Computed values

r2SCAN+rVV10 gives HfTi2Te4 (C2/m) a DOS(EF) (with SOC) of 0.41 per eV per atom.